detailed balance with unit sticking on r²SCAN+rVV10//rev-vdW-DF2 predicts that SiCl3N(CH3)2 on tetragonal MoSi2(112) with Si termination (remark: the same calculation in rev-vdW-DF2 missed its lab check on binding energies) has a log10(kd/s⁻¹) for desorption at 200 °C of 8.2, a log10(kd/s⁻¹) for desorption at 300 °C of 9.9 and a log10(kd/s⁻¹) for desorption at 400 °C of 11.1.
detailed balance with unit sticking on rev-vdW-DF2 gives C6H6 adsorbed on the W (110) facet (remark: this method missed its lab check on binding energies) a log10(kd/s⁻¹) for desorption at 200 °C of -10.4, a log10(kd/s⁻¹) for desorption at 300 °C of -5.7 and a log10(kd/s⁻¹) for desorption at 400 °C of -2.4.
detailed balance with unit sticking on RPBE//rev-vdW-DF2 predicts that MeCpH adsorbed on Ru(0001) (MeCpH: 1-methylcyclopentadiene) (remark: the same calculation in rev-vdW-DF2 missed its lab check on binding energies) has a log10(kd/s⁻¹) for desorption at 200 °C of 11.5, a log10(kd/s⁻¹) for desorption at 300 °C of 12.7 and a log10(kd/s⁻¹) for desorption at 400 °C of 13.5.
detailed balance with unit sticking on RPBE//rev-vdW-DF2 predicts that CH3C(CH3)NH/Al3Ta(110) (Al-terminated) (remark: the same calculation in rev-vdW-DF2 missed its lab check on binding energies) has a log10(kd/s⁻¹) for desorption at 200 °C of 10.6, a log10(kd/s⁻¹) for desorption at 300 °C of 11.7 and a log10(kd/s⁻¹) for desorption at 400 °C of 12.3.
detailed balance with unit sticking on rev-vdW-DF2 predicts that NO adsorbed on the Mo (321) facet (remark: this method missed its lab check on binding energies; some starts fell apart, so it may be short-lived) has a log10(kd/s⁻¹) for desorption at 200 °C of -21.2, a log10(kd/s⁻¹) for desorption at 300 °C of -14.6 and a log10(kd/s⁻¹) for desorption at 400 °C of -9.9.
detailed balance with unit sticking on optB88-vdW//rev-vdW-DF2 gives AlH2(iPr-amd) adsorbed on Co(0001) (iPr-amd: N,N'-diisopropylacetamidinate) (remark: the same calculation in rev-vdW-DF2 missed its lab check on binding energies) a log10(kd/s⁻¹) for desorption at 200 °C of -2.7, a log10(kd/s⁻¹) for desorption at 300 °C of 1.2 and a log10(kd/s⁻¹) for desorption at 400 °C of 4.0.
detailed balance with unit sticking on optB88-vdW//rev-vdW-DF2 predicts that atomic F adsorbed on Mo/N-terminated β-Mo2N(001) (remark: the same calculation in rev-vdW-DF2 missed its lab check on binding energies) has a log10(kd/s⁻¹) for desorption at 200 °C of -41.8, a log10(kd/s⁻¹) for desorption at 300 °C of -32.0 and a log10(kd/s⁻¹) for desorption at 400 °C of -25.1.
detailed balance with unit sticking on rev-vdW-DF2 gives Al/Ni-terminated NiAl(110) with adsorbed CH3NC(CH3)NCH2 (remark: this method missed its lab check on binding energies) a log10(kd/s⁻¹) for desorption at 200 °C of -5.7, a log10(kd/s⁻¹) for desorption at 300 °C of -1.4 and a log10(kd/s⁻¹) for desorption at 400 °C of 1.6.
detailed balance with unit sticking on r²SCAN+rVV10//rev-vdW-DF2 gives F adatom on Rh(211) (remark: the same calculation in rev-vdW-DF2 missed its lab check on binding energies; the slab's lower magnetic state isn't used) a log10(kd/s⁻¹) for desorption at 200 °C of -30.3, a log10(kd/s⁻¹) for desorption at 300 °C of -22.5 and a log10(kd/s⁻¹) for desorption at 400 °C of -17.1.
detailed balance with unit sticking on r²SCAN+rVV10//rev-vdW-DF2 predicts that Al(C2H5)2(hfac) adsorbed on Al-terminated θ-CuAl2(001) (hfac: hexafluoroacetylacetonate) (remark: the same calculation in rev-vdW-DF2 missed its lab check on binding energies) has a log10(kd/s⁻¹) for desorption at 200 °C of -7.9, a log10(kd/s⁻¹) for desorption at 300 °C of -3.0 and a log10(kd/s⁻¹) for desorption at 400 °C of 0.4.
detailed balance with unit sticking on RPBE//rev-vdW-DF2 predicts that Al/Ir-terminated IrAl(110) with adsorbed Al(CH3)2F (remark: the same calculation in rev-vdW-DF2 missed its lab check on binding energies) has a log10(kd/s⁻¹) for desorption at 200 °C of 7.9, a log10(kd/s⁻¹) for desorption at 300 °C of 9.8 and a log10(kd/s⁻¹) for desorption at 400 °C of 11.0.
detailed balance with unit sticking on r²SCAN+rVV10//rev-vdW-DF2 gives SiI3N(CH3)2/Mo3Si(110) (Si-terminated) (remark: the same calculation in rev-vdW-DF2 missed its lab check on binding energies; an adsorbate has partly split) a log10(kd/s⁻¹) for desorption at 200 °C of 5.1, a log10(kd/s⁻¹) for desorption at 300 °C of 7.5 and a log10(kd/s⁻¹) for desorption at 400 °C of 9.2.
detailed balance with unit sticking on optB88-vdW//rev-vdW-DF2 gives the Si-terminated C49-TiSi2(021) slab (cell edges a < c < b) with adsorbed SiCl3OCH(CH3)2 (remark: the same calculation in rev-vdW-DF2 missed its lab check on binding energies) a log10(kd/s⁻¹) for desorption at 200 °C of 10.2, a log10(kd/s⁻¹) for desorption at 300 °C of 11.3 and a log10(kd/s⁻¹) for desorption at 400 °C of 12.1.
detailed balance with unit sticking on optB88-vdW//rev-vdW-DF2 predicts that H2/Al3Ti(110) (Al-terminated) (remark: the same calculation in rev-vdW-DF2 missed its lab check on binding energies) has a log10(kd/s⁻¹) for desorption at 200 °C of 11.1, a log10(kd/s⁻¹) for desorption at 300 °C of 11.1 and a log10(kd/s⁻¹) for desorption at 400 °C of 11.0.
detailed balance with unit sticking on rev-vdW-DF2 gives Al/Co-terminated CoAl(110) with adsorbed CH3CN (remark: this method missed its lab check on binding energies) a log10(kd/s⁻¹) for desorption at 200 °C of -5.3, a log10(kd/s⁻¹) for desorption at 300 °C of -1.4 and a log10(kd/s⁻¹) for desorption at 400 °C of 1.3.
detailed balance with unit sticking on optB88-vdW//rev-vdW-DF2 gives H2O adsorbed on Ni/Si-terminated NiSi(111) (remark: the same calculation in rev-vdW-DF2 missed its lab check on binding energies) a log10(kd/s⁻¹) for desorption at 200 °C of 10.2, a log10(kd/s⁻¹) for desorption at 300 °C of 11.1 and a log10(kd/s⁻¹) for desorption at 400 °C of 11.6.
detailed balance with unit sticking on r²SCAN+rVV10//rev-vdW-DF2 predicts that Al(Me-amd)(CH3)2* on mixed Al/Rh-terminated RhAl(110) (Me-amd: N,N'-dimethylacetamidinate) (remark: the same calculation in rev-vdW-DF2 missed its lab check on binding energies) has a log10(kd/s⁻¹) for desorption at 200 °C of 1.8, a log10(kd/s⁻¹) for desorption at 300 °C of 5.1 and a log10(kd/s⁻¹) for desorption at 400 °C of 7.5.